| compound | space group | functional | intrinsic resistivity at 300 K [micro-ohm cm] |
|---|---|---|---|
| cubic TiW₃ | Fm3̄m, cubic | PBEsol + SOC | 7.5 |
| cubic ZnGaCr₄S₈ | F4̄3m, cubic | DFT (PBEsol) | 68.0 |
| tetragonal MnAu₄ | I4/m, tetragonal | DFT (PBEsol) | 4.1 |
| hexagonal AlB₂ | P6/mmm, hexagonal | DFT (r2SCAN) | 4.0 |
| IrAuSn2 | P-3m1 | PBEsol + SOC | 15.0 |
| antiperovskite Nd3InN | Pm-3m | DFT (r2SCAN) | 31.0 |
| orthorhombic ScO | Pmmn, orthorhombic | DFT (r2SCAN) | 41.0 |
| hexagonal NdAuIn | P6̄2m, hexagonal | DFT (r2SCAN) | 45.0 |
| orthorhombic SrPtIn₂ | Cmcm, orthorhombic | DFT (r2SCAN) | 22.0 |
| orthorhombic Y₄Sb₃Te | Pmmm, orthorhombic | DFT (r2SCAN) | 20.0 |
| cubic Fe₁₅Ir | Pm3̄m, cubic | DFT (PBEsol) | 15.0 |
| hexagonal Ir₂B₃ | P6₃/mmc, hexagonal | PBEsol + SOC | 54.0 |
| orthorhombic BaIrCuAl₅ | Imm2, orthorhombic | PBEsol + SOC | 19.0 |
| BaAu | Pnma | DFT (r2SCAN) | 50.0 |
| orthorhombic BaPtIn₂ | Cmcm, orthorhombic | DFT (r2SCAN) | 29.0 |
| orthorhombic GdOs₂B₂ | Fddd, orthorhombic | DFT (PBEsol) | 60.0 |